HfSn$_{3}$Se$_{8}$ (space group No. 121), biaxially strained by +1.5% in the (001) plane, cell otherwise fixed
functional: DFT-PBEsol
average nearest-neighbor distance: 2.667 angstrom
shortest Se–neighbor distance in the first coordination shell: 2.620 angstrom
maximum distance from Se to its first-shell neighbors: 3.140 angstrom

Pt3Cu (space group Cmmm), on the lattice of Pt3Pd
functional: DFT-PBEsol
average nearest-neighbor distance: 2.753 angstrom
average Cu-site bond length (12 nearest neighbors): 2.759 angstrom

t-zirconium dioxide
functional: DFT-PBE
remark: doubtful
average nearest-neighbor distance: 2.080 angstrom
average Zr-site bond length (4 nearest neighbors): 2.080 angstrom

calcium titanium oxide (space group No. 221), at the lattice parameters of CaZrO$_{3}$
functional: DFT-r2SCAN
average nearest-neighbor distance: 2.228 angstrom
average Ti-site bond length (6 nearest neighbors): 2.057 angstrom